First-principles data

Calculations on a surface O atom (bonded to H and Si, and to Mn of the adsorbate; donating an H bond to O; 0.1 Å above the adsorbate-free surface's top heavy atom) beside the adsorbed product of the step O-Mn(EtCp)* + HCOOH → O-Mn(O2CH)* + EtCpH (earlier: Mn(EtCp)2 binds at O-H and loses EtCp as EtCpH) on α-cristobalite SiO2(101) surface with 4.9 single silanol groups per nm² (coverage 0.61 per nm²) with r²SCAN+rVV10 (remark: the product may have lower forms) yield a bond length d(O-H) of 1.04 Å, a bond length d(O-Si) of 1.62 Å, a r(O_surf–Mn_ads) of 2.28 Å and a H···O hydrogen-bond length (as donor) of 1.47 Å.